| formula | space group | theory | remark | enthalpy of formation [eV per atom] |
|---|---|---|---|---|
| YGaB2O6 | R-3 | PBEsol | - | -2.70 |
| hexagonal Ga$_{2}$AsTe | P6$_{3}$/mmc, No. 194 | HSE06 | - | -0.15 |
| SrPdSn2 | Pnma | PBEsol | - | -0.67 |
| monoclinic AgAuSiSSe$_{2}$ | P2$_{1}$, No. 4 | r2SCAN | - | -0.34 |
| orthorhombic HfMoTa$_{2}$Si$_{4}$ | Pmmm, No. 47 | rMS-RPBEl | doubtful: it includes the strain energy of another functional's geometry | -0.20 |
| trigonal Ti$_{2}$VS$_{2}$Se$_{4}$ | P3m1, No. 156 | rev-vdW-DF2 | - | -0.98 |
| monoclinic GeTe$_{2}$ (germanium ditelluride) | P2$_{1}$/c, No. 14 | r2SCAN+D3(BJ) | - | -0.02 |
| tetragonal In$_{2}$AlTe$_{4}$ | I$\bar{4}$, No. 82 | r2SCAN | - | -0.42 |